Simulation summary

Calculations on Ag2GeS3 (Cm, no. 8) with DFT-PBEsol yield a density of 4.847 g/cm³, a mean distance to the nearest neighbour of 2.324 Å, a lattice constant a of 6.961 Å, a lattice constant b of 11.88 Å, a lattice constant c of 6.795 Å and a β of the conventional cell of 110.3 °. Experiment gives Ag2GeS3 (orthorhombic, Cmc21) a density of 4.828 g/cm³ (calculated from lattice parameters, X-ray).

With DFT-PBEsol, we obtain for Pt4Co4Al (I4/mmm, no. 139) a density of 14.89 g/cm³, a mean distance to the nearest neighbour of 2.530 Å, a lattice constant a of 7.897 Å, a lattice constant c of 3.730 Å and a mean distance from the Al site to its 12 nearest neighbours of 2.620 Å.

With DFT-r2SCAN, we obtain for AgSi2Sb2As (Cc, no. 9) a density of 5.086 g/cm³, a mean distance to the nearest neighbour of 2.499 Å, a lattice constant a of 7.238 Å, a lattice constant b of 12.72 Å, a lattice constant c of 7.170 Å and a β of the conventional cell of 107.3 °.

With r2SCAN+D3(BJ), we obtain for BiSb3As4S4 (Cm, no. 8) a density of 5.590 g/cm³, a mean distance to the nearest neighbour of 2.506 Å, a lattice constant a of 20.16 Å, a lattice constant b of 5.451 Å, a lattice constant c of 5.611 Å and a β of the conventional cell of 105.2 °.

With DFT-r2SCAN, we obtain for BaAuBiS3 (P21/m) a density of 6.946 g/cm³, a mean distance to the nearest neighbour of 2.677 Å, a lattice constant a of 8.407 Å, a lattice constant b of 3.959 Å, a lattice constant c of 9.783 Å and a β of the conventional cell of 110.1 °.

With DFT-r2SCAN, we obtain for YTi2Ru3 (P4/mmm, no. 123) a density of 8.399 g/cm³, a mean distance to the nearest neighbour of 2.699 Å, a lattice constant a of 3.144 Å, a lattice constant c of 9.757 Å and a mean distance from the Ti site to its 8 nearest neighbours of 2.673 Å.

Calculations on La2W2C3 (C2/m, no. 12) with DFT-r2SCAN yield a density of 9.233 g/cm³, a mean distance to the nearest neighbour of 2.224 Å, a lattice constant a of 11.63 Å, a lattice constant b of 4.119 Å, a lattice constant c of 5.611 Å and a β of the conventional cell of 114.2 °.

Calculations on Au2In2S3Te (C2, no. 5) with DFT-PBEsol yield a density of 6.982 g/cm³, a lattice constant a of 12.41 Å, a lattice constant b of 5.955 Å, a lattice constant c of 6.084 Å, a β of the conventional cell of 116.4 ° and a mean distance from the Au site to its 4 nearest neighbours of 2.671 Å.

Calculations on HfCo3Si4 (Pm, no. 6) with DFT-PBEsol yield a density of 7.340 g/cm³, a mean distance to the nearest neighbour of 2.323 Å, a lattice constant a of 5.096 Å, a lattice constant b of 3.224 Å, a lattice constant c of 6.691 Å and a β of the conventional cell of 105.8 °.

With DFT-HSE06, we obtain for MgTiO3 (R-3, no. 148) (R-3 configuration, 62% heteroatomic pairs) a density of 3.840 g/cm³, a mean distance to the nearest neighbour of 1.875 Å, a lattice constant a of 5.092 Å and a lattice constant c of 27.77 Å. Experimentally, MgTiO3 (geikielite, R-3) has a density of 3.976 g/cm³ (single crystal, natural mineral, may contain a little Fe, specific gravity).

Calculations on Hg3Mg2Te5 (R-3m) with DFT-PBEsol yield a density of 7.948 g/cm³, a mean distance to the nearest neighbour of 2.977 Å, a lattice constant a of 4.229 Å, a lattice constant c of 52.14 Å and a mean distance from the Mg site to its 6 nearest neighbours of 2.957 Å.

Calculations on Ca2ZnSeO6 (R-3) with DFT-PBEsol yield a density of 4.864 g/cm³, a mean distance to the nearest neighbour of 1.943 Å, a lattice constant a of 5.435 Å, a lattice constant c of 12.83 Å and a mean distance from the Se site to its 6 nearest neighbours of 1.818 Å.

With DFT-r2SCAN, we obtain for BaCuZn2 (R-3m, no. 166) a density of 5.862 g/cm³, a mean distance to the nearest neighbour of 2.720 Å, a lattice constant a of 4.317 Å, a lattice constant c of 17.46 Å and a shortest distance from Cu to another atom of 2.524 Å.

With DFT-PBEsol, we obtain for UPdPt4 (F-43m) a density of 18.56 g/cm³, a mean distance to the nearest neighbour of 2.755 Å, a lattice constant a of 7.383 Å and a mean distance from the Pt site to its 6 nearest neighbours of 2.610 Å.

Calculations on Mo5Ir (Amm2) with DFT-PBEsol yield a density of 12.21 g/cm³, a mean distance to the nearest neighbour of 2.642 Å, a lattice constant a of 4.568 Å, a lattice constant b of 2.642 Å, a lattice constant c of 15.15 Å and a mean distance from the Mo site to its 12 nearest neighbours of 2.794 Å.

With DFT-r2SCAN, we obtain for Pd5Co2Sn (I4/mmm) a density of 10.90 g/cm³, a mean distance to the nearest neighbour of 2.657 Å, a lattice constant a of 3.929 Å, a lattice constant c of 15.18 Å and a mean distance from the Pd site to its 12 nearest neighbours of 2.763 Å.

With DFT-HSE06, we obtain for Mg2Cd2TeSe3 (Pm, no. 6) a density of 4.528 g/cm³, a mean distance to the nearest neighbour of 2.627 Å, a lattice constant a of 7.532 Å, a lattice constant b of 8.726 Å, a lattice constant c of 7.549 Å and a β of the conventional cell of 109.4 °.

Calculations on Ba2Nb3O8 (C2/m, no. 12) with DFT-r2SCAN yield a density of 5.583 g/cm³, a mean distance to the nearest neighbour of 2.115 Å, a lattice constant a of 12.58 Å, a lattice constant b of 6.391 Å, a lattice constant c of 5.339 Å and a β of the conventional cell of 109.2 °.

With DFT-r2SCAN, we obtain for Heusler VFe2Al (-0.5% equibiaxial strain in (001)) a density of 7.004 g/cm³, a mean distance to the nearest neighbour of 2.444 Å, a shortest distance from Fe to its first shell of neighbours of 2.444 Å, a longest distance from Fe to its first shell of neighbours of 2.444 Å and a strain normal to the (001) plane of 0.286 %.

With rev-vdW-DF2, we obtain for ZnTe (R-3m) a density of 5.706 g/cm³, a mean distance to the nearest neighbour of 2.670 Å, a lattice constant a of 4.307 Å, a lattice constant c of 20.97 Å and a mean distance from the Zn site to its 4 nearest neighbours of 2.706 Å. Measurements on ZnTe (zincblende, F-43m) find a density of 5.6 g/cm³ (300 K).

Calculations on RhFe3 (Pmmn, no. 59) with DFT-PBEsol (remark: doubtful) yield a density of 10.11 g/cm³, a mean distance to the nearest neighbour of 2.454 Å, a lattice constant a of 4.006 Å, a lattice constant b of 4.996 Å, a lattice constant c of 4.437 Å and a mean distance from the Fe site to its 12 nearest neighbours of 2.502 Å.

With DFT-r2SCAN, we obtain for Hf3TiC2Te2 (P-3m1) a density of 10.59 g/cm³, a mean distance to the nearest neighbour of 2.447 Å, a lattice constant a of 3.479 Å, a lattice constant c of 25.81 Å and a mean distance from the Te site to its 6 nearest neighbours of 2.910 Å.

With DFT-PBEsol, we obtain for TiPt4Cu (F-43m, no. 216) a density of 15.45 g/cm³, a mean distance to the nearest neighbour of 2.712 Å, a lattice constant a of 7.264 Å and a mean distance from the Pt site to its 6 nearest neighbours of 2.568 Å.

With DFT-r2SCAN, we obtain for Cs2Ba2STe2 (C2/m, no. 12) a density of 4.271 g/cm³, a mean distance to the nearest neighbour of 3.222 Å, a lattice constant a of 17.21 Å, a lattice constant b of 5.470 Å, a lattice constant c of 7.618 Å and a β of the conventional cell of 116.1 °.

With DFT-r2SCAN, we obtain for Ag6Si (R-3m) a density of 9.425 g/cm³, a mean distance to the nearest neighbour of 2.753 Å, a lattice constant a of 4.579 Å, a lattice constant c of 19.66 Å and a mean distance from the Ag site to its first shell of neighbours of 2.950 Å.

Calculations on In6P3AsSb2 (P3m1, no. 156) with DFT-r2SCAN yield a density of 5.212 g/cm³, a mean distance to the nearest neighbour of 2.618 Å, a lattice constant a of 4.349 Å, a lattice constant c of 21.41 Å and a mean distance from the In site to its 4 nearest neighbours of 2.670 Å.

Calculations on Zr6AlSnC2 (Fm-3m, no. 225) with DFT-r2SCAN yield a density of 6.367 g/cm³, a mean distance to the nearest neighbour of 2.457 Å, a lattice constant a of 9.078 Å and a mean distance from the Zr site to its 2 nearest neighbours of 2.269 Å.

With DFT-HSE06, we obtain for Ga2Al4P3Sb3 (Pmm2, no. 25) a density of 3.989 g/cm³, a mean distance to the nearest neighbour of 2.469 Å, a lattice constant a of 4.100 Å, a lattice constant b of 4.100 Å and a lattice constant c of 17.47 Å.

Calculations on Au2AsBi (I-42d) with DFT-r2SCAN yield a density of 11.29 g/cm³, a mean distance to the nearest neighbour of 2.586 Å, a lattice constant a of 5.012 Å, a lattice constant c of 15.87 Å and a mean distance from the Au site to its 4 nearest neighbours of 2.688 Å.

With DFT-r2SCAN, we obtain for BaPd2Si (P6_3/mmc, no. 194) a density of 6.890 g/cm³, a mean distance to the nearest neighbour of 2.741 Å, a lattice constant a of 4.296 Å, a lattice constant c of 11.40 Å and a mean distance from the Pd site to its 6 nearest neighbours of 2.609 Å.

With DFT-PBEsol, we obtain for Eu3Sn2Se2Te3 (C2/m, no. 12) a density of 6.787 g/cm³, a mean distance to the nearest neighbour of 3.073 Å, a lattice constant a of 14.55 Å, a lattice constant b of 4.373 Å, a lattice constant c of 10.92 Å and a β of the conventional cell of 119.7 °.

With DFT-HSE06, we obtain for Ba2FeH6 (Fm-3m) a density of 4.684 g/cm³, a mean distance to the nearest neighbour of 1.901 Å, a lattice constant a of 7.815 Å and a mean distance from the Ba site to its 12 nearest neighbours of 2.780 Å.